Simulation summary

Within r2SCAN, orthorhombic Ba2Ge4Pd5 (Cmce, #64) is found to have a modulus of rigidity of 33 GPa and a Young's modulus of 87 GPa.
Within r2SCAN+rVV10, In2Te2Se (Cc) is found to have an atomic volume of 34.0 Å³/atom.
cubic CdCr4MnS8 (F-43m, #216) was studied in HSE06, where its theoretical smallest valence-to-conduction band separation at the same k-point equals 2.05 eV.
Within QSGW with the vertex, tetragonal BeTe2Zn (P-4m2, #115) is found to have a QP energy gap at the vertex-corrected QSGW level of 3.11 eV and a minimum direct band gap from QSGW with vertex corrections of 3.34 eV.
The S interstitial (S_i) in monoclinic Pt7Ti3 (C2/m, #12) was studied in r2SCAN, where its S–host binding energy for a single guest atom equals -2.07 eV, its relaxation volume Ω_rel of an interstitial sulfur atom equals 19.6 Å3 and its S-induced change in net cell magnetic moment (one atom added) equals 0.00 μB.
monoclinic Ga2O7Si2 (C2/c, #15) was studied in r2SCAN, of the electrons alone, at long wavelengths, where its Δn equals 0.052 and its real part of the refractive index equals 1.728.
Within r2SCANh, Cd2Si2AsP3 (C2) is found to have a theoretical band gap of 1.99 eV.
Within r2SCAN, Tb2GaTe (Cmcm) is found to have a lowest antisite pair formation energy of 0.85 eV.
The (001) surface of Ba2Sn (Pnma) was studied in r2SCAN+rVV10, where its surface energy equals 0.55 J m⁻².
the (11-1) triclinic O16PbTi7 surface (P1, #1) was studied in r2SCAN, where its surface energy equals 1.00 J m⁻².
Within r2SCAN, a neutral N vacancy in Sc5ZrN6 (C2/m) is found to have a change in total cell magnetization due to one vacancy of 0.00 μB.
Fe7GaAl4 (P-3m1) was studied in r2SCAN, where its maximum on-site magnetic moment equals 2.63 μB, its spontaneous magnetization equals 1.29 T, its magnitude of the spin polarisation P at the Fermi energy equals 52 % and its FM stabilisation energy against the most favourable competing order equals 23 meV per magnetic atom.
hexagonal ordered Hf0.5Zr0.5 (P-6m2, #187) was studied in r2SCAN, where its elongation ratio of the Wulff shape equals 1.06, its flatness of the Wulff polyhedron equals 1, its percentage of total facet area from the dominant form in the equilibrium morphology equals 41 %, its weighted surface energy of the Wulff shape equals 1.91 J m⁻², its formation energy of a 5 nm nanoparticle equals 0.344 eV/atom and its degree of sphericity of the equilibrium crystal habit equals 0.97.
The (010) surface of SrMg8Cd15S24 (P1) was studied in r2SCAN, where its surface energy equals 0.44 J m⁻².
triclinic Ag7MgZn4 (P-1, #2) was studied in r2SCAN, where its atomic volume equals 16.2 Å³/atom.
cubic Ge16Mg31Na (I-43m, #217) was studied in B3LYP, where its ΔHf equals -0.40 eV/atom.